Within r²SCAN+rVV10, C2H10GaN [C2/c, monoclinic] is found to have a density of states effective mass for electrons of 1.8 m₀, an effective DOS Nc (T = 300 K) of 6.2e+19 cm⁻³, an energy separation between the two lowest conduction bands of 0.04 eV, an effective mass of a hole (m*h) of 6.0 m₀, a DOS effective mass m*_DOS (holes) of 7.3 m₀ and an effective valence band density of states (300 K) of 5e+20 cm⁻³. Within DFT-r2SCAN, LaNiPO [P4/nmm, tetragonal] is found to have an absorption cross section per particle volume (C_abs/V) for a small sphere immersed in water, 400 to 700 nm of 16 μm²/μm³ and an absorption cross section per particle volume (C_abs/V) for a small sphere immersed in water, 700 to 1350 nm of 11 μm²/μm³. Ag6PdF8 [P-31m, trigonal] was studied in r²SCAN shifted to the HSE06 gap, where its calculated energy difference ΔE (absorption onset minus band gap) equals 0.87 eV, its lowest photon energy with direct absorption coefficient α_dir ≥ 10 μm⁻¹ equals 3.69 eV, its α_direct at λ = 589 nm equals 0.00 per μm and its ideal solar conversion efficiency of a 0.5 micron thick PV cell without phonon-assisted absorption equals 6.0 %. Within r²SCAN shifted to the HSE06 gap, Ac2Cu2O5 [C2/m, monoclinic] is found to have a calculated energy difference ΔE (absorption onset minus band gap) of 0.30 eV, a lowest photon energy with direct absorption coefficient α_dir ≥ 10 μm⁻¹ of 3.11 eV, an α_direct at λ = 589 nm of 0.00 per μm and an ideal solar conversion efficiency of a 0.5 micron thick PV cell without phonon-assisted absorption of 3.0 %. Within DFT-HSE06, K2PaS3 [C2/m] is found to have a calculated minimum direct band gap of 2.38 eV. CaH2P2O7 [C2/c, monoclinic] was studied in DFT-r2SCAN, where its H quadrupolar coupling magnitude equals 0.161 MHz, its highest nuclear quadrupole resonance frequency of hydrogen equals 0.126 MHz, its electric field gradient (EFG) Vzz at phosphorus nuclei equals -5.93 ×10²¹ V/m² and its phosphorus electric field gradient (EFG) asymmetry parameter equals 0.77. Cs3NiBr5 [C2/m] was studied in r²SCAN+U+rVV10, where its magnetization M equals 0.22 μB/atom. Within DFT-r2SCAN, Sm2ThS5 [Pnma, orthorhombic] is found to have an energy separation ΔE to the next valence band of 0.00 eV. Within r²SCAN + spin-orbit coupling, CaIn2Te4 [I-4] is found to have a spin-orbit-induced spin splitting in the valence band of 290 meV, a spin splitting ΔCB of 0.00 meV and a SOC-induced spin-splitting parameter α (conduction band) of 0.19 eV Å. Tl3Cr2USe6 [C2/m, monoclinic] was studied in r²SCAN+rVV10, where its Tl 6s PDOS at EF (states/eV/Tl atom) equals 0.018, its Tl 6p PDOS at EF (states/eV/Tl atom) equals 0.24, its Cr 3d PDOS at EF (states/eV/Cr atom) equals 0.47, its U 6d PDOS at EF (states/eV/U atom) equals 0.061, its U 5f PDOS at EF (states/eV/U atom) equals 1.25 and its Se 4p PDOS at EF (states/eV/Se atom) equals 0.11. Within DFT-r2SCAN, Sc3Zn2Al2 [C2/m] is found to have a Sc 3d PDOS at EF (states/eV/Sc atom) of 0.69, a Zn 3d PDOS at EF (states/eV/Zn atom) of 0.010 and an Al 3p PDOS at EF (states/eV/Al atom) of 0.11. Ni2Pd5Au5 [C2/m] was studied in DFT-r2SCAN, where its DOS at the Fermi level (SOC included) equals 0.65 per eV per atom. Within r²SCAN+rVV10, Na3Sr3SbAs2 [P-62m, hexagonal] is found to have an electric field gradient (EFG) Vzz at arsenic nuclei of -0.182 ×10²¹ V/m², an arsenic electric field gradient (EFG) asymmetry parameter of 0.00, an As quadrupolar coupling magnitude of 1.37 MHz and a highest nuclear quadrupole resonance frequency of arsenic of 0.686 MHz. Within DFT-r2SCAN, Y2MgPdO6 [R-3] is found to have a first-neighbor distance r(Pd–O) of 1.98 angstrom, a first-neighbor distance r(Mg–O) of 2.04 angstrom and a first-neighbor distance r(Y–O) of 2.22 angstrom. Nb4CuSi [P4/mcc, tetragonal] was studied in DFT-r2SCAN, where its density of states at the Fermi level equals 0.85 per eV per atom. Rb3Ta(O2)4 [I-42m, tetragonal] was studied in DFT-r2SCAN, where its valence-band hole effective mass within the ab plane equals 4.7 m₀.